Calculated properties

crystal	space group	system	theory	remark	result
the aqueous oxidation of the Si-H bond of SiH(NH2)2-H (a cluster model of hydrogen-rich nitride or polysilazane) by HO2⁻	-	3 further explicit waters, etchant at 1 mol/L, multistep oxidation	DLPNO-CCSD(T)/CBS//B3LYP-D4 plus ωB97M-V/SMD solvation	this method missed its lab check; probably overstates the barrier, as another protonated group would leave first	Gibbs free energy barrier at 25 °C (largest rise from the reactants or any preceding minimum) 70.6 kJ/mol; log10 of the Eyring rate constant per bond (s⁻¹) at 25 °C and 1 M etchant 0.4
hydroxylated α-Al$_{2}$O$_{3}$(0001) surface with 15.3 bridging OH groups per nm²	-	band of the Al-O stretch of OH bonded to two Al and Ru (2 modes per cell) at the reacting site after the step O-H* + Ru(EtCp)2 → O-Ru(EtCp)* + EtCpH, 1.4 nm² cell	PBEsol	such values missed their lab check in r2SCAN+rVV10; the product may have lower forms; less sure, as it couples to atoms that were held	harmonic band position averaged over modes with intensities as weights 637 cm⁻¹
SiH$_{3}$CH$_{3}$(ads) → SiH$_{2}$CH$_{3}$(ads) + H(ads) on MoSi$_{2}$(112) (tetragonal, Si termination, O precoverage 12.1 nm⁻²)	-	1.24 nm² cell	rev-vdW-DF2	not checked against measurements; the surface itself rearranges; the layer has a lower arrangement that the search missed; may include a further rebuilding of the surface	ΔE of reaction with adsorbates at infinite separation 0.00 eV
surface reaction MoO$_{2}$I$_{2}$_ads → MoOI$_{2}$_ads + O_ads on Mo(110) with 7.1 × 10¹⁴ cm⁻² of preadsorbed CH$_{3}$	-	1.12 nm² cell	rev-vdW-DF2	this method missed its lab check on clean surfaces' barriers; the saddle has no imaginary mode on a rigid slab	transition-state energy relative to the adsorbed reactant 0.62 eV; E$_{a}$,app (from the gas-phase reactant) -2.70 eV; transition-state destabilisation relative to the clean surface, both energies referenced to the gas (positive = less stable) 3.16 eV
orthorhombic Sb$_{2}$Se$_{3}$	Pnma	antimony-site silver (Ag$_{\mathrm{Sb}}$), on the 4c site with 6 Se neighbours at a mean 2.95 Å	r²SCAN+rVV10 with HSE06 band edges	a lower state may be missing; a charge may not be stable	zero-phonon transition energy for electron capture by the q = -1 defect 0.94 eV; relaxation energy E$_{rel}$ (electron capture, initial charge -1) 0.21 eV; mean energy of the phonons coupled to electron capture by a center of charge -1 16 meV; lower bound on the electron–phonon coupling strength (Huang–Rhys S) for electron capture at defect charge -1 12.9; classical nonradiative multiphonon (NMP) barrier for electron capture in charge state -1 0.65 eV; photoluminescence linewidth at 300 K for recombination of a conduction-band electron with the defect in charge state -1 0.25 eV
amorphous indium gallium oxide with an atomic In:Ga ratio of 1:1	-	O atom (bonded to 2 In and 1 Ga; 3.34 Å from the defect) (the higher in coupling of 2 such) at an O vacancy with one H 3.4 Å away (charge -1; as H on metal; the missing O was bonded to 3 In and 1 Ga; the metals nearest to the vacant site are In at 1.5 Å, In at 2.0 Å, Ga at 2.2 Å, In at 3.3 Å and Ga at 3.6 Å)	LAK on r²SCAN geometries	such values missed their lab check; a learned potential made the glass; metals trap two of the electrons, and in HSE06 such forms are almost never as stable as charge +1	¹⁷O NMR quadrupolar coupling parameter C_Q 4.93 MHz
interstitial O near the interface of HfO2 on GaN(0001)	-	3.3 Å into the GaN from interface 1, the Ga face, (0001), of GaN against HfO2, bonded to 4 Ga at charge +2, bonded to 2 Ga + 1 N at charge 0	HSE06	one site in one model	total spin magnetic moment (q = 0) 0.00 μB; nearest-neighbor distance of the O atom, to N, charge state 0 1.434 Å; IAO-based partial atomic charge on O at total charge 0 -0.50 e
short-circuited Pt(111)/wurtzite Al$_{0.67}$Sc$_{0.33}$N(0001)/Pt(111) capacitor	-	8 cation planes thick, ordered alloy with zigzag chains of the rarer cation, fcc Pt strained to fit the film, abrupt single-domain model, with 1 N removed and 1 O added for each outermost cation at its top interface, polarized toward the top interface, planes counted from the interface that the polarization points away from	r²SCAN+rVV10	not checked against measurements	layer-projected DOS at the Fermi energy, cation layer 7 0.0024 per eV per cation; layer-projected DOS at the Fermi energy, cation layer 8 0.052 per eV per cation
clean GaAs (110)	-	reaction CBr4(g) → CBr3* + Br* (dissociative adsorption; CBr3 goes to the As atom and Br to the Ga atom) at two top atoms that face each other across a trough (bare Ga and bare As), 1.35 nm² cell	transition-state theory on rev-vdW-DF2//r²SCAN+rVV10	r2SCAN+rVV10 missed its lab check on barriers; a spin crossing wasn't calculated; this method's largest rise lies between other states	log10 of the gas-surface reaction rate in s⁻¹ per free site at a reactant gas pressure of 1 Torr and 400 °C 3.3; log10 of the gas-surface reaction rate in s⁻¹ per free site at a reactant gas pressure of 1 Torr and 550 °C 3.1; log10 of the gas-surface reaction rate in s⁻¹ per free site at a reactant gas pressure of 1 Torr and 700 °C 3.0; common logarithm of the rate constant in s⁻¹ for the adsorbed reactant to cross the barrier at 400 °C 11.3; common logarithm of the rate constant in s⁻¹ for the adsorbed reactant to cross the barrier at 550 °C 11.6; common logarithm of the rate constant in s⁻¹ for the adsorbed reactant to cross the barrier at 700 °C 11.9
gas-phase conversion of Hf(OH)$_{2}$Cl$_{2}$ to Hf(OH)$_{3}$Cl via protonolysis by H$_{2}$O with release of HCl	-	-	ωB97M-V//ωB97X-D3(BJ)	this method missed its lab check on activation energies; the saddle lies below the separated products	ΔH‡(298 K) relative to separated reactants on the singlet surface 17.6 kJ/mol
the reaction TaBr5* → TaBr4* + Br* on Si-terminated TaSi2(10-12) precovered with 7.9 Cl per nm²	-	1.53 nm² cell	harmonic transition-state theory on RPBE//rev-vdW-DF2	the surface itself rearranges; counts from the reactant's rearranged layer; the top may be too high, as its layer is in a higher form than the reactant's; may include a further rebuilding of the surface; may be too fast, as any rise to the separated fragments isn't counted	log10 of the reactive uptake coefficient at 300 °C, excluding site blocking by the layer -20.2
amorphous In-Ga-Zn oxide (In:Ga:Zn = 1:1:2)	-	O atom (bonded to 2 Ga and 1 Zn; 3.95 Å from the defect) at an O vacancy holding one H (charge +1; as H on metal; the missing O was bonded to 1 In, 1 Ga and 2 Zn; nearest metals Ga at 1.8 Å, Zn at 2.2 Å, In at 2.5 Å, Zn at 2.9 Å and Ga at 3.2 Å)	HSE06 on r²SCAN geometries	such values missed their lab check; a learned potential made the glass	¹⁷O NMR quadrupolar coupling parameter C_Q 4.05 MHz
Si(001)/SiO$_{2}$/HfO$_{2}$ stack	-	O atom (bonded to 2 Si at 1.61 to 1.65 Å with an angle of 135°; 2.6 Å from the defect's centre; 0.6 Å into the Si from the Si/SiO2 interface at the channel's upper face) at interstitial O (charge 0; 1.4 Å into the amorphous SiO2 from the Si/SiO2 interface at the channel's upper face) in a stack	r²SCAN ΔSCF on HSE06 geometries	atoms' shifts narrowly missed their lab check; one small model of the interface; atoms move off their sites; includes this model's interface dipole	O 1s core-level shift (CLS) referenced to the mean binding energy within the a-SiO$_{2}$ on the channel's upper side in the absence of the defect -1.06 eV
aniline adsorbed on fluorinated monoclinic ZrO2(001), with 7.5 bridging F per nm²	-	coverage 0.93 per nm², intact	r²SCAN+rVV10	-	slab deformation energy 0.21 eV; adsorbate preparation energy 0.06 eV; interaction energy of the deformed adsorbate and surface -1.80 eV; nonlocal dispersion contribution to the adsorption energy -0.42 eV
amorphous InGaZnO_x (In/Ga/Zn molar ratio 2/1/3)	-	In atom (neighbours O at 2.08, 2.08, 2.15, 2.23 and 2.25 Å; nearest metal Ga at 2.91 Å; 2.35 Å from the defect) at an O vacancy (charge +2; the missing O was bonded to 2 In and 1 Zn; nearest metals In at 2.3 Å, In at 2.5 Å, Zn at 2.8 Å, Ga at 2.9 Å and Ga at 3.0 Å)	LAK on r²SCAN geometries	such values missed their lab check, which had only other elements; a learned potential made the glass	¹¹⁵In nuclear quadrupole coupling constant (C_Q) -234 MHz; EFG asymmetry parameter η 0.30
initially bare α-quartz SiO2(0001), closed by siloxane bridges, after replacing 3.5 O per nm² by S	-	1.44 nm² cell	HSE06//r²SCAN+rVV10	-	E$_{v}$ of the slab's upper half relative to E$_{vac}$ -7.63 eV; lowest empty level of the top half of the slab, measured from vacuum -2.06 eV
Pr-doped polar orthorhombic HfO$_{2}$ (Pca2₁) with Pr on 18.8% of cation sites and charge-compensating vacancies on 4.69% of O sites	-	stress-free, one quasi-random Hf26Pr6O61 cell	r2SCAN	not checked against measurements; the polar phase is strongly distorted	cell length a 5.290 Å; b-axis lattice constant 5.137 Å; c-axis lattice parameter 5.185 Å
interfacial Al in the Cu(111)/Al$_{2}$O$_{3}$(0001) coincidence interface (alpha polymorph of Al$_{2}$O$_{3}$, O-terminated)	-	one solute atom per 0.72 nm², matched at 13:4 surface cells, rotated by 13.9°, Al2O3 strained by -4.2% and -4.2%	r2SCAN	this method missed its lab check; an idealized interface, with no sites tried inside the Al2O3; a lower, rearranged form isn't counted; the host has moments that may be an artifact; the fracture surfaces are metastable; the conductor would break within itself first; the bare oxygen-rich face may have a lower form	change in Griffith work of interfacial separation per solute atom (Rice-Wang, negative if embrittling), solute on the copper fracture surface 4.14 eV; Δ(2γ_int), solute on the Cu fracture surface 0.92 J m⁻²
amorphous InGaZnO_x (In/Ga/Zn molar ratio 1/4/1)	-	Ga atom (bonded to 4 O; 3.53 Å from the defect) at interstitial H (charge +1; as a hydroxyl; nearest metals Ga at 2.4 Å, In at 2.8 Å, Ga at 2.8 Å, Ga at 3.0 Å and In at 3.1 Å)	r2SCAN	such values missed their lab check; a learned potential made the glass	⁷¹Ga quadrupolar coupling constant C_Q 15.8 MHz; EFG asymmetry parameter η 0.52
amorphous InGaZnO_x (In/Ga/Zn molar ratio 10/1/1)	-	O atom (bonded to 3 In; 1.93 Å from the defect) at an O vacancy holding two H (charge +2; as one H on metal and a hydroxyl; the missing O was bonded to 3 In and 1 Ga; nearest metals Ga at 1.8 Å, In at 2.2 Å, In at 2.5 Å, In at 2.8 Å and In at 3.6 Å)	LAK on r²SCAN geometries	such values missed their lab check; a learned potential made the glass; includes a lasting rearrangement of the glass; the sign means little, as η is near 1	¹⁷O NMR quadrupolar coupling parameter C_Q -4.17 MHz
the reaction HI* → H* + I* on Ir(111) precovered with 2.9 CH2CHCH2 per nm²	-	1.03 nm² cell	harmonic transition-state theory on rev-vdW-DF2	this method missed its lab check on clean surfaces' barriers; an adsorbed state may be short-lived; no saddle, as the path falls straight to the products	log₁₀ of the forward rate constant k$_{f}$ (s⁻¹) at 200 °C 13.0; log₁₀ of the forward rate constant k$_{f}$ (s⁻¹) at 300 °C 13.1; log₁₀ of the forward rate constant k$_{f}$ (s⁻¹) at 400 °C 13.1
gas-phase dissociative electron attachment e⁻ + BBr3(NHMe2) → BBr2(NHMe2)⁻ + Br	-	-	r²SCAN-D4//ωB97X-D3(BJ)	not checked against measurements	minimum energy thermochemically required for the reaction at 0 K 3.72 eV
H-terminated Si(100)-(2×1) with one H per dimer atom	-	reaction Si-H* + LaCp3 → Si-La(C5H5)2* + CpH (ligand exchange on a hydrogen-ended surface), 1.18 nm² cell	transition-state theory on rev-vdW-DF2//r²SCAN+rVV10	not checked against measurements; the products lie above the transition state	lg(k/s⁻¹) for passage over the barrier from the adsorbed state at 100 °C -2.7; lg(k/s⁻¹) for passage over the barrier from the adsorbed state at 200 °C 0.2; lg(k/s⁻¹) for passage over the barrier from the adsorbed state at 300 °C 2.1; lg(k/s⁻¹) for passage over the barrier from the adsorbed state at 400 °C 3.4
C-type Sc$_{2}$O$_{3}$	-	scandium-site lead (Pb$_{\mathrm{Sc}}$), on the 8a site with 6 O neighbours at a mean 2.12 Å	HSE06	this method missed its lab check	maximum stable charge state 1 e; lower limit of the stable charge states -1 e